compound	system	theory	remark	stable charge state q for EF anywhere in the InAs band gap [e]
As vacancy near the Al2O3/In-terminated InAs(001) interface	interface 1, upper (001) surface of InAs, cation-terminated, adjoining Al2O3: site 5.1 Å within InAs, bonded to 4 In	r²SCAN	one site in one model; shallow levels aren't counted	1